{"formula": "Al2O3", "sg": "Pna21", "xc": "Boltzmann equation in r²SCAN", "coherence fraction κ_C/(κ_P + κ_C) at 600 K from r2SCAN BTE calculations [%]": 36.00, "highest-to-lowest directional ratio of lattice thermal conductivity κ_l at 600 K obtained by solving the BTE with r2SCAN force constants": 1.39, "smallest principal value of the lattice thermal conductivity tensor at 600 K from the Boltzmann transport equation with r²SCAN [W/(m·K)]": 4.19, "mean relative phonon linewidth at 600 K (BTE, r2SCAN) [%]": 3.00, "average lattice thermal conductivity at 600 K (r2SCAN) [W/(m·K)]": 4.87}